Calculated properties

O₃SnZr (R-3)
functional: hybrid DFT (HSE06)
remark: doubtful: it includes the strain energy of another functional's geometry
enthalpy of formation: -2.6 eV per atom

GeSeTe (C2/m)
functional: r2SCAN+D3(BJ)+SOC
D(E) averaged from about 0.2 eV below to about 0.2 eV above EF: 0.343 states/eV per atom

AgCa₅ (P4/mmm), (101)-oriented surface, 11.0 Å film
functional: DFT (r2SCAN)
work function Φ: 2.8 eV

Ni₃Ta₂ (P4/nmm)
functional: MACE-MPA-0 (machine-learned potential)
lowest zone-center optical phonon frequency (negative if imaginary): 57.84 cm^-1

K2CdSbH (P21/m), (010) surface, 4.8 Å film
functional: PET-OMAD-S (machine-learned potential)
surface energy σ: 0.3 J/m^2

C₃Ti₂V₂ (C2/m), (001)-oriented surface, 4.9 Å film
functional: DFT-PBEsol
surface energy σ: 2.7 J/m^2

CrPt5P (P4/mmm), neutral Cr-on-Pt antisite (12-fold site), 28-atom cell
functional: N12
remark: doubtful
D(E) averaged from about 0.4 eV below to about 0.4 eV above EF: 0.753 states/eV per atom
degree of spin polarisation around EF: 58.82 %
net spin magnetization integrated over the cell: 9.236 μB
largest atomic spin magnetic moment: 2.798 μB

Pb2Sn2S3Se (P4mm), (110) surface, 8.8 Å film
functional: PET-OMat-S (machine-learned potential)
surface energy σ: 0.2 J/m^2

BiInSn (I4mm), (100)-oriented surface, 9.0 Å film
functional: SOGGA
remark: doubtful: it includes the strain energy of another functional's geometry
surface energy σ: 0.5 J/m^2

Au4Ag2CdSn2 (Cm)
functional: r2SCAN+SOC
D(E) averaged from about 0.4 eV below to about 0.4 eV above EF: 0.307 states/eV per atom

MoP₂ (Cmc2₁), Zr_Mo, 1 in 12
functional: TM
D(E) averaged from about 0.4 eV below to about 0.4 eV above EF: 0.223 states/eV per atom

Al₂PZr₆ (P-62m), (10-10)-oriented surface, 6.5 Å film
functional: DFT (r2SCAN)
surface energy σ: 2.0 J/m^2

CuGa₃In (P2₁/m), (010)-oriented surface, 7.8 Å film
functional: DFT (LDA)
calculated Eg: 0.0 eV

ordered LaAl₀.₅Ga₀.₅O₃ (P2₁/c)
functional: hybrid DFT (HSE06)
polycrystalline shear modulus in the Voigt-Reuss-Hill approximation: 84.39 GPa
modulus of elasticity (Hill average): 220.3 GPa
largest normal-mode wavenumber at the simulation cell's Brillouin-zone center: 750.3 cm^-1
formation energy referenced to the Pnma phases of LaGaO₃ and LaAlO₃: 5.222 meV atom⁻¹
Voigt-Reuss-Hill Poisson ratio ν_VRH: 0.305
longitudinal sound velocity vl (polycrystalline): 6.597 km s⁻¹

15R-CSi, Li_Si (site 3 of 5), 1 in 35
functional: hybrid DFT (HSE06)
substitution energy E_sub: 6.1 eV

Ga4AlN2P3 (R3m)
functional: DFT (r2SCAN)
enthalpy of formation: -0.4 eV per atom